Computed values

transition-state theory on rev-vdW-DF2//r²SCAN+rVV10 (no better than guessing on published processes) gives the initial uptake of tricarbonyl(trimethylenemethane)ruthenium after the inhibitor benzenethiol (100 Pa; a layer with a one-molecule gap in each cell wherever it stays) on clean TiN(100) vs. amorphous Si3N4 (4.3 NH2/nm², 4.3 NH/nm²) (gas-phase precursor at a pressure of 10 Pa) (remark: this method missed its lab check on sticking probabilities; first steps on ideal surfaces, not a film's selectivity; one patch of a glass that a learned potential made; the limits are for a further step that takes 1 s or no time; the slab has a lower form; this approach missed its lab check on selectivity; uptake on TiN(100) is rough) a lower limit of log10 of the uptake rate on TiN(100) over that on Si3N4 (150 °C) of -3.5, a lower limit of log10 of the uptake rate on TiN(100) over that on Si3N4 (250 °C) of -3.3, a lower limit of log10 of the uptake rate on TiN(100) over that on Si3N4 (350 °C) of -4.4, a upper limit of log10 of the uptake rate on TiN(100) over that on Si3N4 (150 °C) of 1.7, a upper limit of log10 of the uptake rate on TiN(100) over that on Si3N4 (250 °C) of 2.2 and a upper limit of log10 of the uptake rate on TiN(100) over that on Si3N4 (350 °C) of 1.6.